First-principles data

Crystal, Symmetry, Case, measured, Method, Remark, γ_surf [J m⁻²]
monoclinic NaNiO2, -, "(100) facet, 5.0 Å thick layer", -, PBEsol, -, 0.82
MoNTa, "P4/nmm, #129", "(100) facet, 4.6 Å thick layer", -, PBE, -, 3.05
ordered Cd0.5Zn0.5Se, "P3m1, #156", "(11-20) facet, 6.2 Å thick layer", -, PBEsol, -, 0.32
ZrTi2, P6/mmm, "(10-10) surface, 4.0 Å film", -, WC, doubtful: it includes the strain energy of another functional's geometry, 2.20
orthorhombic NiGe, Pnma, "(100) surface, 5.4 Å film", -, SevenNet-l3i5 (machine-learned potential), -, 1.14
RhSi, "P21/c, #14", "(010) facet, 6.9 Å thick layer", -, PBE, -, 1.68
FeNi2Pt, "Pmmm, #47", "(110) facet, 8.4 Å thick layer", -, EAM (force field), -, 2.19
AlCNb2 MAX phase, -, "(10-10) facet, 10.7 Å thick layer", -, r²SCAN, -, 2.97
Au3Zn, "Pm-3m, #221", "(111) facet, 7.0 Å thick layer", -, SevenNet-l3i5 (machine-learned potential), -, 0.64
ZnTe, F-43m, "(110) surface, 10.7 Å film", "surface energy = 0.56 J/m² ((110) face, fracture energy, fracture experiments)", SevenNet-l3i5 (machine-learned potential), -, 0.23
WCoCuAl, P4mm, "(110) surface, 3.9 Å film", -, MACE-MPA-0 (machine-learned potential), -, 2.01
rocksalt BaS, -, "(110) facet, 20.2 Å thick layer", -, PBE, -, 0.68
FeMnTe2, "P-3m1, #164", "(11-20) facet, 8.3 Å thick layer", -, PBE, -, 0.59
MoPZr, "P-62m, #189", "(10-10) facet, 6.0 Å thick layer", -, PBE, doubtful: it includes the strain energy of another functional's geometry, 2.29
CdTe3Zn2, "I-4m2, #119", "(100) facet, 4.4 Å thick layer", -, MACE-MPA-0 (machine-learned potential), -, 0.15
Li6TeO6, R-3, "(10-11) surface, 15.0 Å film", -, PET-OMAD-S (machine-learned potential), -, 0.54
TiP-type HfP, -, "(11-20) facet, 3.6 Å thick layer", -, r²SCAN, -, 1.36
PtZnZr4, "C2/m, #12", "(100) facet, 10.7 Å thick layer", -, LDA, -, 2.23
ordered AlP0.75Sb0.25, "R3m, #160", "(11-20) facet, 8.0 Å thick layer", -, PBEsol, -, 0.75
Al2NP, P3m1, "(11-20) surface, 10.5 Å film", -, revPBE+D3(BJ), doubtful: it includes the strain energy of another functional's geometry, 0.73
Cd2S3Zn, "C2, #5", "(100) facet, 18.0 Å thick layer", -, PET-OMat-S (machine-learned potential), -, 0.36
La4N2S3, "Pnnm, #58", "(100) facet, 10.2 Å thick layer", -, LDA, doubtful: it includes the strain energy of another functional's geometry, 1.11
HfSnO4, I41md, "(110) surface, 9.6 Å film", -, r²SCAN, -, 1.52
P2SSi2, "Cmc21, #36", "(010) facet, 9.4 Å thick layer", -, SevenNet-0 (machine-learned potential), -, 0.51
baddeleyite-type NOTa, -, "(001) facet, 10.2 Å thick layer", -, AM05, doubtful: it includes the strain energy of another functional's geometry, 1.86
ordered Cd0.5Zn0.5Te, "I-42d, #122", "(110) facet, 8.9 Å thick layer", -, PBE+D3(BJ), -, 0.39
NiSi, "Pmmn, #59", "(010) facet, 8.2 Å thick layer", -, r²SCAN, doubtful: it includes the strain energy of another functional's geometry, 1.78
rutile-type O2Si, -, "(100) facet, 8.5 Å thick layer", "O2Si (amorphous): mean surface energy = 0.259 J/m² (296 K, heat of solution)", PBE, -, 0.98
Al4AsP2Sb, "R3m, #160", "(11-20) facet, 8.1 Å thick layer", -, r²SCAN+D3(BJ), doubtful: it includes the strain energy of another functional's geometry, 0.88
ordered Hg0.5Zn0.5Se, "P3m1, #156", "(11-20) facet, 4.1 Å thick layer", -, PET-MAD-S 1.6 (machine-learned potential), -, 0.22
O4SiTi, "Cmmm, #65", "(100) facet, 12.6 Å thick layer", -, PBEsol+U, doubtful: it includes the strain energy of another functional's geometry, 0.96
AgHg2InY4, "R-3m, #166", "(11-20) facet, 10.3 Å thick layer", -, r²SCAN+rVV10, doubtful: it includes the strain energy of another functional's geometry, 1.17